- LiScS2 in R-3m: r2SCAN, of the electrons alone, at long wavelengths refractive index 2.481, birefringence 0.338
- FrLaO2 in P6_3/mmc: r2SCAN, of the electrons alone, at long wavelengths refractive index 2.011, birefringence 0.076
- SrHgTi2O6 in Pmc21: r2SCAN, of the electrons alone, at long wavelengths refractive index 2.439, birefringence 0.184
- tantala (Ta2O5) in I4_1/amd: PBEsol, of the electrons alone, at long wavelengths refractive index 2.318, birefringence 0.179 [experimental value: Ta2O5 (phase not stated): refractive index = 2.24 (single crystal, at 514.5 nm)]
- NaBaCoH6 in F-43m: r2SCAN, of the electrons alone, at long wavelengths refractive index 1.880, birefringence 0.000
- Sn2TeI2 in P-3m1: r2SCAN, of the electrons alone refractive index 3.205, birefringence 1.029
- KZn2ScTe4 in C2/m: r2SCAN, of the electrons alone refractive index 2.607, birefringence 0.668
- Be7SiN6 in Pmn2_1: PBEsol, of the electrons alone, at long wavelengths refractive index 2.170, birefringence 0.124